We ran GGA-PBEsol on polar orthorhombic (Pca21) HfO2 with Ba on 3.12% of the cation sites and Nb on 6.25% of the cation sites (stress-free, one quasi-random Hf29Nb2BaO64 cell) (remark: not checked against measurements) and found that its mean optical permittivity is 5.27. We ran GGA-PBEsol on polar orthorhombic (space group No. 29) Hf0.5Zr0.5O2 co-substituted with La (3.12% of cation sites) and Ga (3.12% of cation sites) plus compensating O-site vacancies (1.56% of O sites) (unstressed, disorder represented by a single Hf15Zr15LaGaO63 quasirandom cell) (remark: not checked against measurements) and found that its mean optical permittivity is 5.31. We ran GGA-PBEsol on lanthanum and scandium co-doped monoclinic Hf0.5Zr0.5O2 (P21/c) on 6.25% and 6.25% of cation sites respectively, with 3.12% of O sites vacant for charge compensation (unstressed, disorder represented by a single Hf14Zr14La2Sc2O62 quasirandom cell) (remark: not checked against measurements) and found that its mean optical permittivity is 5.04. We ran r²SCAN on polar orthorhombic (Pca21) Hf0.5Zr0.5O2 with Zn on 9.38% of the cation sites and compensating vacancies on 4.69% of the O sites (stress-free, one quasi-random Zr15Hf14Zn3O61 cell) (remark: not checked against measurements) and found that its mean optical permittivity is 4.76.